Computed values

Cr5Si (Cmmm), (100) surface, slab: large by RPBE -> adsorption energy of OH by RPBE -1.275 eV
Hf3ZrC4(100) surface (No. 221) by r²SCAN -> adsorption energy of whole NH3 in r2SCAN -0.87 eV
Bi5Ta3O15(100) surface (No. 30) by band alignment in G0W0 (on r2SCAN's bands) (remark: a learned potential puts a cut that couldn't be used 0.24 J/m² lower; the crystal distorts in a learned potential) -> ionisation energy by G0W0 at the most stable face 4.68 eV, electron affinity by G0W0 1.54 eV
Ti3O (P-31c) by r²SCAN -> elongation of the equilibrium shape 1, flatness of the equilibrium shape 1.079, mean surface energy of the equilibrium shape 2.09 J/m², formation energy of a 5 nm particle -1.297 eV per atom, sphericity of the equilibrium shape 0.93
Ag3MgF6 (No. 14) by HSE06 -> calculated band gap 1.60 eV
Ba2Sb2O7 (No. 74) by r²SCAN -> shear modulus 76 GPa, Young's modulus 193 GPa
Mg56GeSi7N48 (No. 22) by r²SCAN -> calculated band gap 2.21 eV
CaCdSn2As4 (No. 82) by r2SCAN+rVV10 -> bulk modulus 50 GPa